Simulation summary

crystal  case  method  remark  ¹⁷O QCC (C_Q) [MHz]  EFG tensor asymmetry
low-density amorphous InGaZnO₄ (4.75 g/cm³)  O atom (neighbours In at 2.06 Å (which has 4 O), In at 2.16 Å (5 O), Zn at 2.16 Å (4 O), In at 2.34 Å (6 O); 2.42 Å from the defect) at an O vacancy (charge +2; the missing O was bonded to 2 In and 2 Zn; nearest metals Zn at 1.9 Å, Zn at 2.3 Å, In at 2.3 Å, In at 3.0 Å and Zn at 3.3 Å)  HSE06 on r2SCAN geometries  such values missed their lab check; a learned potential made the glass; the structure isn't a minimum in HSE06; includes a lasting rearrangement of the glass  1.95  0.51